When TiCu3CsSe4 (No. 40) is calculated with DFT-PBE, the cell volume per atom is 26.1 Å^3/atom.
We ran DFT-HSE06 on BiLu2O3F3 (No. 8) and found that its cell volume per atom is 13.6 Å^3/atom.